DFT results

zinc-blende CdSe
functional: r²SCAN+rVV10
calculated density: 5.60 g/cm³
formation energy ΔEcp relative to the most competing phases: -376 meV/atom
crystal binding energy relative to isolated atoms: 2.74 eV atom⁻¹
experiment: density 5.74 g/cm³ (zincblende, 300 K); CdSe (P63mc): cohesive energy 484 kJ/mol, or 2.51 eV per atom (heats of formation)

NiAuB (space group Cmcm)
functional: r2SCAN meta-GGA
calculated density: 13.13 g/cm³
formation energy ΔEcp relative to the most competing phases: 84 meV/atom
crystal binding energy relative to isolated atoms: 4.84 eV atom⁻¹
DOS(EF): 0.32 per eV per atom

Th2Zn17-type Y2Fe17N3
functional: r2SCAN meta-GGA
calculated density: 7.08 g/cm³
formation energy ΔEcp relative to the most competing phases: 116 meV/atom
crystal binding energy relative to isolated atoms: 4.90 eV atom⁻¹
DOS(EF): 0.41 per eV per atom

hexagonal TlFeO3 (space group P63/mmc, No. 194)
functional: r²SCAN+rVV10
calculated density: 8.26 g/cm³
formation energy ΔEcp relative to the most competing phases: 29 meV/atom
crystal binding energy relative to isolated atoms: 4.43 eV atom⁻¹

orthorhombic InGa3N4 (space group Pmc21, No. 26)
functional: r2SCAN meta-GGA
calculated density: 6.41 g/cm³
formation energy ΔEcp relative to the most competing phases: 28 meV/atom
crystal binding energy relative to isolated atoms: 4.25 eV atom⁻¹

cubic Nb3Mn3C (space group Fd-3m, No. 227), non-spin-polarized
functional: r2SCAN meta-GGA
calculated density: 8.23 g/cm³
crystal binding energy relative to isolated atoms: 5.33 eV atom⁻¹
DOS(EF): 1.196 per eV per atom

monoclinic Fe2Ga2Ge3 (space group C2/m, No. 12)
functional: r2SCAN meta-GGA
calculated density: 6.23 g/cm³
formation energy ΔEcp relative to the most competing phases: 60 meV/atom
crystal binding energy relative to isolated atoms: 3.81 eV atom⁻¹
DOS(EF): 0.34 per eV per atom

triclinic LaAlO3 (space group P-1, No. 2)
functional: r2SCAN meta-GGA
calculated density: 4.68 g/cm³
formation energy ΔEcp relative to the most competing phases: 107 meV/atom
crystal binding energy relative to isolated atoms: 6.72 eV atom⁻¹
experiment: LaAlO3 (perovskite, R-3c): density 6.532 g/cm³ (from unit-cell volume)

orthorhombic Ca3LaGaSb4 (space group Cmc21, No. 36)
functional: r2SCAN meta-GGA
calculated density: 4.81 g/cm³
formation energy ΔEcp relative to the most competing phases: 72 meV/atom
crystal binding energy relative to isolated atoms: 3.62 eV atom⁻¹
DOS(EF): 0.23 per eV per atom

Cu4AlP2 (space group Cm)
functional: r²SCAN+rVV10
calculated density: 5.55 g/cm³
crystal binding energy relative to isolated atoms: 3.99 eV atom⁻¹
DOS(EF): 0.213 per eV per atom

orthorhombic MnGeBO5 (space group Pnnm, No. 58)
functional: r²SCAN+U
calculated density: 4.36 g/cm³
formation energy ΔEcp relative to the most competing phases: 49 meV/atom

tetragonal VPdZn6 (space group P4/mmm, No. 123)
functional: GGA-PBEsol
calculated density: 8.29 g/cm³
formation energy ΔEcp relative to the most competing phases: 86 meV/atom
DOS(EF): 0.40 per eV per atom

Fe2Be17 (space group R-3m)
functional: r2SCAN meta-GGA
calculated density: 2.84 g/cm³
formation energy ΔEcp relative to the most competing phases: 15 meV/atom
crystal binding energy relative to isolated atoms: 3.95 eV atom⁻¹
DOS(EF): 0.23 per eV per atom

InRhTiO5 (space group P21/c)
functional: r2SCAN meta-GGA
calculated density: 6.39 g/cm³
formation energy ΔEcp relative to the most competing phases: 32 meV/atom
crystal binding energy relative to isolated atoms: 5.41 eV atom⁻¹

orthorhombic VPd2Ge3 (space group Pmc21, No. 26), non-spin-polarized
functional: r2SCAN meta-GGA
calculated density: 8.65 g/cm³
crystal binding energy relative to isolated atoms: 4.43 eV atom⁻¹
DOS(EF): 0.407 per eV per atom

cubic CuFeO2 (space group I213, No. 199)
functional: r²SCAN+U
calculated density: 4.16 g/cm³
formation energy ΔEcp relative to the most competing phases: 201 meV/atom
experiment: CuFeO2 (delafossite, R-3m): density 5.41 g/cm³ (natural mineral)

monoclinic Sc4MgSi2 (space group C2/m, No. 12)
functional: r2SCAN meta-GGA
calculated density: 2.92 g/cm³
formation energy ΔEcp relative to the most competing phases: 148 meV/atom
crystal binding energy relative to isolated atoms: 4.36 eV atom⁻¹
DOS(EF): 0.56 per eV per atom

monoclinic BaMoS3 (space group C2/m, No. 12)
functional: r2SCAN meta-GGA
calculated density: 4.30 g/cm³
formation energy ΔEcp relative to the most competing phases: 69 meV/atom
crystal binding energy relative to isolated atoms: 4.80 eV atom⁻¹

hexagonal PdB (space group P63/mmc, No. 194)
functional: r2SCAN meta-GGA
calculated density: 9.05 g/cm³
formation energy ΔEcp relative to the most competing phases: 166 meV/atom
crystal binding energy relative to isolated atoms: 5.19 eV atom⁻¹
DOS(EF): 0.30 per eV per atom

monoclinic V8WGe (space group C2/m, No. 12)
functional: r2SCAN meta-GGA
calculated density: 8.10 g/cm³
crystal binding energy relative to isolated atoms: 5.05 eV atom⁻¹
DOS(EF): 1.02 per eV per atom

Ba4CoFeN4 (space group P21/m)
functional: r2SCAN meta-GGA
calculated density: 5.38 g/cm³
formation energy ΔEcp relative to the most competing phases: 16 meV/atom
crystal binding energy relative to isolated atoms: 4.34 eV atom⁻¹

monoclinic BiGaO2(CO3) (space group C2/m, No. 12)
functional: r²SCAN+rVV10
calculated density: 6.90 g/cm³
formation energy ΔEcp relative to the most competing phases: 4 meV/atom
crystal binding energy relative to isolated atoms: 5.12 eV atom⁻¹

orthorhombic CuGaO(AsO4) (space group Pnma, No. 62)
functional: r²SCAN+U
calculated density: 5.20 g/cm³

tetragonal W2B (space group I4/mcm, No. 140)
functional: GGA-PBEsol
calculated density: 17.27 g/cm³
formation energy ΔEcp relative to the most competing phases: -15 meV/atom
DOS(EF): 0.60 per eV per atom
experiment: density 17.09 g/cm³ (tetragonal, theoretical (X-ray) density)